Within EAM (force field), TiCoAl (I4mm, no. 107) (remark: doubtful: it relaxed to a cell whose proportions differ from the given one's by over 8%; without LO-TO splitting) is found to have a highest optical phonon frequency at Γ of 276 1/cm.
Within PET-OMAD-S (machine-learned potential), BaRh<sub>4</sub>Sn<sub>6</sub> (I-42m, no. 121) (remark: without LO-TO splitting) is found to have a highest optical phonon frequency at Γ of 235 1/cm.